Co (space group P63/mmc), cleavage through a sheet of interstitial N in the (0001) plane, 4.78 N per nm² or 1 per 4 primitive cells of the plane, neutral cell, cut between atomic planes 1.98 Å apart by RPBE on rescaled PBEsol geometries (remark: not checked against measurements) => change in relaxed work of separation per N atom (bulk-to-surface segregation energy, negative if embrittling) -1.05 eV, relative change in relaxed work of separation with respect to the pure crystal -20.1 %, energy per unit cross-sectional area to cleave into two relaxed surfaces 3.03 J/m²
cubic Si (silicon) (space group Fd-3m), (111) cleavage through a layer of interstitial N, N areal density 1.95 nm⁻², i.e. 1 per 4 in-plane primitive cells, uncharged cell, interlayer spacing 2.36 Å at the cut by HSE06 on r²SCAN geometries (remark: not checked against measurements; may depend on the slab's thickness; less certain, as the guest may lift the face's reconstruction) => change in relaxed work of separation per N atom (bulk-to-surface segregation energy, negative if embrittling) -1.61 eV, relative change in relaxed work of separation with respect to the pure crystal -16.4 %, energy per unit cross-sectional area to cleave into two relaxed surfaces 2.56 J/m²